Relaxed structures from a DFT study of these cases:
- an In dangling bond (backed by two P and one O) with added Cl near the interface of Al2O3 on In-terminated InP(001)
- an In dangling bond (backed by two P and one O) near the interface of Al2O3 on In-terminated InP(001)

They can include metastable forms and reference structures, such as a clean host or a free molecule. Learned potentials proposed many of the starting structures, and made any amorphous part.

A periodic cell (Al58ClHIn56O98P48), relaxed in r2SCAN:
262
Lattice="11.8136 0 0 0 11.8136 0 0.3338 0.4991 31.6408" pbc="T T T"
In 6.453 5.704 0.009
In 0.496 0.144 0.069
O 7.878 10.859 0.105
In 8.986 3.052 0.155
In 2.752 3.299 0.22
In 11.516 6.282 0.166
In 6.053 0.049 0.42
In 8.905 9.224 0.88
In 2.921 9.092 0.997
P 4.508 4.749 1.541
P 7.402 1.778 1.699
P 10.282 4.644 1.698
P 1.532 1.713 1.821
P 1.352 7.405 1.84
P 7.302 7.484 1.758
P 10.629 10.773 1.842
P 4.541 10.64 2.033
In 5.879 3.27 3.138
In 8.951 0.295 3.19
In 11.804 3.187 3.188
In 3.053 6.063 3.213
In 8.832 6.088 3.245
In 11.839 9.102 3.299
In 2.958 0.321 3.383
In 5.959 8.981 3.361
P 4.525 1.77 4.736
P 10.349 1.759 4.745
P 1.532 4.609 4.679
P 7.364 4.632 4.731
P 10.347 7.572 4.704
P 7.489 10.559 4.673
P 4.407 7.571 4.778
P 1.532 10.544 4.783
In 5.981 0.209 6.159
In 11.819 0.229 6.188
In 2.983 3.17 6.212
In 8.857 3.186 6.221
In 5.923 6.108 6.227
In 11.865 6.106 6.153
In 8.907 9.071 6.192
In 2.977 9.077 6.265
P 1.504 1.683 7.672
P 7.413 1.677 7.692
P 4.448 4.635 7.7
P 10.372 4.657 7.66
P 1.487 7.573 7.687
P 7.413 7.606 7.669
P 10.368 10.545 7.676
P 4.49 10.568 7.668
In 2.984 0.206 9.146
In 11.827 3.158 9.138
In 8.901 6.133 9.141
In 8.892 0.196 9.161
In 5.927 3.152 9.163
In 2.967 6.101 9.162
In 11.819 9.05 9.156
In 5.934 9.072 9.151
P 4.448 1.68 10.637
P 10.375 1.671 10.629
P 1.471 4.64 10.629
P 7.421 4.651 10.608
P 4.466 7.567 10.617
P 1.493 10.53 10.607
P 7.41 10.531 10.632
P 10.362 7.578 10.663
In 5.953 0.216 12.102
In 2.933 3.146 12.084
In 8.9 3.177 12.077
In 5.955 6.112 12.111
In 2.948 9.021 12.055
In 8.856 9.043 12.12
In 11.833 11.982 12.114
In 11.831 6.09 12.155
P 7.432 1.722 13.55
P 4.432 4.624 13.535
P 4.446 10.487 13.48
P 1.481 1.673 13.575
P 10.372 4.584 13.627
P 1.492 7.602 13.616
P 7.422 7.558 13.644
P 10.294 10.544 13.586
In 2.996 11.958 14.939
In 5.867 3.122 15.002
In 3.004 6.098 15.036
In 5.931 9.129 15.028
In 8.925 0.314 15.092
In 11.744 3.011 15.141
In 8.893 6.03 15.12
In 11.699 9.007 15.053
P 4.63 1.4 16.431
P 1.585 4.509 16.444
P 1.384 10.606 16.388
P 4.557 7.537 16.519
P 7.292 10.729 16.475
P 7.329 4.538 16.566
P 10.444 7.427 16.639
P 10.516 1.447 16.738
In 2.822 8.943 17.601
In 8.845 9.109 17.59
In 3.067 2.856 17.668
In 8.753 2.818 17.86
In 6.346 6.411 17.988
In 0.286 5.828 18.144
In 6.046 0.306 18.443
O 1.328 7.674 18.407
O 7.294 8.105 18.624
In 1.046 11.733 18.66
O 1.568 1.933 18.85
O 7.767 1.42 19.124
Cl 9.706 4.859 19.08
O 4.443 3.317 19.154
O 2.663 10.323 19.225
O 8.585 10.247 19.408
O 3.492 6.05 19.657
O 4.332 0.696 19.763
O 5.602 10.229 19.819
O 0.8 4.648 19.904
Al 0.86 8.335 19.923
Al 7.109 9.298 19.934
Al 4.636 4.818 19.993
O 6.143 5.78 19.994
O 11.171 9.238 19.979
Al 1.134 2.929 20.237
Al 3.971 10.857 20.319
O 11.632 11.665 20.306
Al 10.054 10.702 20.366
Al 4.382 2.239 20.753
Al 7.96 1.441 20.941
O 11.791 7.074 20.87
O 11.411 2.486 20.976
O 2.278 8.346 21.018
O 6.249 2.185 21.123
Al 3.144 6.833 21.133
O 2.599 2.939 21.244
O 9.532 0.501 21.316
Al 0.487 5.513 21.405
O 7.136 8.257 21.412
Al 6.214 6.71 21.545
O 4.758 4.025 21.589
O 8.527 3.091 21.664
Al 10.812 8.432 21.652
O 9.483 9.701 21.756
Al 11.365 0.837 21.863
O 3.174 10.661 21.976
Al 10.255 3.291 22.091
Al 6.696 3.689 22.117
O 2.156 5.672 22.12
O 7.295 11.953 22.114
O 4.564 6.945 22.158
O 4.268 1.172 22.349
O 10.915 4.929 22.371
O 1.241 0.926 22.577
Al 3.07 4.086 22.592
O 6.916 5.449 22.576
Al 2.133 9.281 22.564
O 9.747 7.436 22.682
O 0.307 9.15 22.664
Al 5.949 1.075 22.8
Al 8.352 8.635 22.759
Al 8.927 11.5 23.006
Al 2.849 12.136 23.019
O 10.809 11.526 23.287
O 10.961 2.317 23.41
O 6.483 2.688 23.563
Al 10.209 6.035 23.635
O 2.835 8.116 23.744
O 1.581 3.763 23.752
O 4.13 4.759 23.876
O 8.45 10.026 23.948
Al 1.038 2.069 23.968
Al 3.78 6.575 23.969
Al 11.775 10.291 24.014
O 8.778 1.139 24.128
O 7.527 7.732 24.081
O 1.79 10.374 24.228
Al 7.199 6.027 24.269
O 8.904 5.214 24.452
O 6.114 0.443 24.575
O 2.776 1.268 24.55
O 11.68 6.39 24.577
Al 7.286 1.753 24.798
Al 1.143 5.128 24.871
O 5.257 6.835 24.896
Al 10.255 1.635 25.063
Al 2.377 8.986 25.225
O 12.042 1.447 25.406
Al 5.006 4.598 25.4
O 6.752 4.777 25.438
O 2.58 5.975 25.383
Al 8.117 8.974 25.356
O 10.969 9.586 25.411
O 6.314 9.583 25.63
O 9.408 7.617 25.779
Al 8.483 4.137 25.901
Al 11.33 7.791 25.875
O 10.175 3.325 25.955
Al 3.67 1.427 26.072
O 4.585 2.995 26.134
Al 5.376 8.169 26.077
Al 6.045 11.267 26.051
O 7.78 2.511 26.252
O 3.699 8.768 26.347
O 1.011 4.296 26.449
O 1.218 8.335 26.361
O 9.7 0.477 26.47
O 4.536 11.836 26.743
O 8.565 9.742 26.943
Al 10.239 10.539 26.892
Al 0.729 0.992 26.997
O 4.476 5.345 27.028
Al 2.599 5.101 27.147
Al 11.377 3.602 27.232
O 11.082 6.547 27.191
O 12.042 11.189 27.234
O 2.366 1.462 27.313
Al 9.316 6.654 27.251
O 6.561 7.464 27.256
O 8.648 5.05 27.445
O 6.906 12.101 27.402
Al 8.401 1.293 27.58
Al 2.579 8.107 27.735
Al 4.798 3.659 27.895
O 11.511 2.008 28.04
O 1.915 6.445 28.103
Al 5.548 6.335 28.273
Al 7.66 8.86 28.293
O 3.054 3.81 28.378
O 10.808 9.43 28.421
O 4.151 7.574 28.519
Al 5.367 12.184 28.531
O 4.868 2.087 28.62
O 6.158 4.63 28.636
Al 12.077 6.145 28.553
O 8.842 7.474 28.683
O 6.105 9.692 28.672
O 8.581 2.679 28.758
O 11.655 4.443 28.814
O 1.992 9.542 28.842
Al 0.399 10.383 28.77
Al 3.05 1.938 28.947
Al 7.886 4.256 28.909
O 9.198 12.117 29.018
O 3.674 11.96 29.341
Al 10.631 1.242 29.41
Al 5.16 8.561 29.583
Al 10.026 8.402 29.69
O 11.481 7.123 29.807
O 8.492 9.547 29.798
O 6.095 7.087 29.938
O 11.777 11.731 29.889
Al 3.01 10.515 29.969
Al 8.026 11.215 29.989
O 6.436 12.053 30.009
O 1.726 2.171 30.148
Al 0.55 3.506 30.171
O 8.119 4.834 30.615
O 10.899 2.494 30.725
O 4.15 9.378 30.716
H 4.28 2.981 30.877
O 1.27 4.752 31.193
O 10.38 8.429 31.446
O 2.092 10.842 31.424

A periodic cell (Al58ClHIn56O98P48), relaxed in HSE06:
262
Lattice="11.8136 0 0 0 11.8136 0 0.3338 0.4991 31.6408" pbc="T T T"
In 6.427 5.699 0.024
In 0.497 0.139 0.073
O 7.851 10.82 0.101
In 8.977 3.063 0.168
In 2.735 3.312 0.244
In 11.501 6.294 0.177
In 6.059 0.032 0.433
In 8.9 9.214 0.879
In 2.913 9.097 0.98
P 4.506 4.735 1.569
P 7.406 1.767 1.708
P 10.282 4.647 1.708
P 1.523 1.706 1.826
P 1.353 7.415 1.846
P 7.303 7.473 1.771
P 10.618 10.762 1.85
P 4.534 10.63 2.037
In 8.951 0.288 3.203
In 11.8 3.183 3.194
In 5.883 3.253 3.151
In 3.046 6.065 3.22
In 8.83 6.082 3.258
In 11.833 9.101 3.31
In 2.955 0.315 3.385
In 5.955 8.976 3.362
P 4.516 1.763 4.742
P 10.347 1.755 4.749
P 1.525 4.61 4.682
P 7.363 4.626 4.739
P 10.343 7.57 4.713
P 7.48 10.555 4.679
P 4.405 7.569 4.782
P 1.527 10.545 4.787
In 5.974 0.205 6.164
In 11.817 0.228 6.193
In 2.978 3.171 6.212
In 8.855 3.181 6.225
In 5.92 6.104 6.228
In 11.86 6.103 6.159
In 8.9 9.069 6.196
In 2.973 9.075 6.264
P 1.5 1.685 7.674
P 7.408 1.674 7.692
P 4.443 4.634 7.699
P 10.367 4.654 7.663
P 1.484 7.573 7.688
P 7.407 7.603 7.67
P 10.362 10.545 7.676
P 4.483 10.564 7.67
In 2.978 0.204 9.143
In 11.823 3.158 9.139
In 8.895 6.13 9.139
In 5.928 9.069 9.15
In 8.887 0.195 9.16
In 5.922 3.152 9.16
In 2.963 6.101 9.162
In 11.815 9.05 9.152
P 4.441 1.679 10.63
P 10.37 1.671 10.626
P 1.469 4.64 10.628
P 7.414 4.65 10.605
P 4.459 7.568 10.617
P 1.488 10.529 10.603
P 7.404 10.53 10.629
P 10.356 7.579 10.655
In 5.943 0.214 12.093
In 2.93 3.143 12.079
In 8.892 3.176 12.071
In 5.95 6.112 12.106
In 11.827 6.095 12.145
In 2.943 9.023 12.054
In 8.851 9.041 12.113
In 11.83 11.983 12.107
P 7.419 1.721 13.539
P 4.429 4.622 13.528
P 4.438 10.492 13.479
P 1.48 1.668 13.57
P 10.365 4.59 13.611
P 1.486 7.602 13.612
P 7.414 7.56 13.637
P 10.292 10.542 13.572
In 2.994 11.96 14.945
In 5.867 3.128 14.996
In 2.999 6.093 15.024
In 11.694 9.013 15.046
In 5.92 9.129 15.021
In 8.91 0.306 15.068
In 11.735 3.015 15.116
In 8.892 6.035 15.108
P 4.633 1.408 16.428
P 1.585 4.496 16.43
P 1.381 10.606 16.393
P 4.541 7.537 16.51
P 7.286 10.725 16.466
P 7.329 4.547 16.556
P 10.442 7.431 16.624
P 10.499 1.45 16.693
In 2.806 8.936 17.603
In 8.829 9.097 17.572
In 3.068 2.853 17.671
In 8.747 2.809 17.831
In 6.328 6.411 17.981
In 0.298 5.813 18.129
In 6.058 0.306 18.434
O 1.319 7.662 18.415
O 7.283 8.099 18.61
In 1.074 11.725 18.668
O 1.581 1.924 18.856
Cl 9.734 4.844 19.023
O 7.768 1.424 19.114
O 4.429 3.322 19.16
O 2.702 10.332 19.207
O 8.607 10.216 19.395
O 3.49 6.049 19.671
O 4.362 0.698 19.761
O 5.629 10.239 19.819
O 0.8 4.637 19.903
Al 0.854 8.303 19.938
Al 7.122 9.286 19.926
Al 4.629 4.816 20.005
O 6.132 5.781 19.984
O 11.185 9.223 20.001
Al 1.146 2.92 20.243
Al 3.996 10.862 20.317
O 11.635 11.655 20.285
Al 10.064 10.682 20.365
Al 4.397 2.239 20.755
Al 7.972 1.438 20.935
O 11.789 7.056 20.886
O 11.427 2.473 20.984
O 2.279 8.343 21.018
O 6.264 2.187 21.119
Al 3.144 6.829 21.144
O 9.541 0.485 21.305
O 2.608 2.935 21.252
Al 0.491 5.496 21.406
O 7.14 8.242 21.404
Al 6.215 6.699 21.539
O 4.766 4.017 21.593
O 8.544 3.081 21.657
Al 10.816 8.422 21.664
O 9.482 9.684 21.753
Al 11.375 0.817 21.852
O 3.18 10.664 21.969
Al 10.268 3.273 22.097
Al 6.711 3.677 22.115
O 2.156 5.664 22.123
O 7.312 11.959 22.114
O 4.57 6.94 22.158
O 4.287 1.163 22.346
O 10.92 4.915 22.374
O 1.247 0.92 22.576
Al 3.075 4.084 22.598
O 6.93 5.439 22.565
Al 2.138 9.284 22.562
O 9.749 7.425 22.688
O 0.314 9.134 22.671
Al 5.966 1.073 22.8
Al 8.352 8.621 22.757
Al 8.94 11.49 23
Al 2.859 12.143 23.012
O 10.822 11.506 23.265
O 10.968 2.312 23.419
O 6.51 2.676 23.556
Al 10.22 6.026 23.637
O 2.841 8.111 23.735
O 1.586 3.757 23.757
O 4.132 4.766 23.873
O 8.451 10.012 23.938
Al 1.036 2.063 23.965
Al 3.781 6.574 23.965
Al 11.782 10.281 24.011
O 8.803 1.12 24.133
O 7.52 7.723 24.08
O 1.794 10.361 24.22
Al 7.23 6.01 24.256
O 2.781 1.269 24.545
O 8.915 5.205 24.453
O 6.134 0.439 24.576
O 11.683 6.382 24.583
Al 7.311 1.741 24.789
Al 1.148 5.123 24.872
O 5.24 6.825 24.918
Al 10.258 1.643 25.081
Al 2.379 8.974 25.214
O 12.044 1.449 25.41
Al 5.004 4.65 25.409
O 6.757 4.784 25.433
O 2.583 5.969 25.383
Al 8.118 8.972 25.354
O 10.977 9.588 25.413
O 6.315 9.587 25.642
O 9.409 7.615 25.776
Al 8.485 4.138 25.912
Al 11.331 7.791 25.877
O 10.18 3.332 25.966
Al 3.67 1.455 26.072
O 4.572 3.032 26.136
Al 5.374 8.169 26.086
Al 6.049 11.277 26.061
O 7.795 2.507 26.237
O 3.697 8.776 26.34
O 1.222 8.334 26.353
O 9.704 0.483 26.487
O 1.009 4.309 26.452
O 4.548 11.872 26.743
O 8.574 9.743 26.935
Al 10.246 10.542 26.893
Al 0.727 1.004 27.002
O 4.47 5.368 27.045
Al 2.594 5.114 27.149
Al 11.383 3.612 27.24
O 11.081 6.561 27.2
O 12.039 11.203 27.242
O 2.364 1.475 27.31
Al 9.316 6.661 27.252
O 6.557 7.475 27.27
O 8.644 5.061 27.449
O 6.908 12.11 27.415
Al 8.403 1.304 27.588
Al 2.58 8.123 27.73
Al 4.786 3.682 27.894
O 11.511 2.019 28.046
O 1.915 6.462 28.104
Al 5.542 6.35 28.285
Al 7.671 8.868 28.29
O 3.045 3.825 28.374
O 10.818 9.438 28.422
O 4.152 7.601 28.514
Al 5.368 12.222 28.536
O 4.858 2.115 28.627
O 6.151 4.646 28.637
Al 12.079 6.156 28.558
O 8.562 2.696 28.747
O 8.845 7.481 28.684
O 6.131 9.696 28.701
O 11.664 4.453 28.817
O 1.992 9.562 28.835
Al 0.399 10.398 28.774
Al 3.041 1.959 28.944
Al 7.873 4.266 28.915
O 9.188 12.142 29.039
O 3.677 11.977 29.333
Al 10.631 1.252 29.416
Al 5.164 8.57 29.586
Al 10.03 8.411 29.687
O 11.487 7.126 29.82
O 8.511 9.559 29.782
O 11.77 11.74 29.899
O 6.065 7.083 29.962
Al 3.016 10.531 29.957
Al 8.009 11.214 29.98
O 6.429 12.075 30.02
O 1.713 2.17 30.142
Al 0.546 3.509 30.178
O 8.093 4.827 30.634
O 10.88 2.513 30.723
O 4.146 9.39 30.71
H 4.242 3.028 30.86
O 1.261 4.744 31.212
O 10.372 8.429 31.444
O 2.099 10.854 31.413
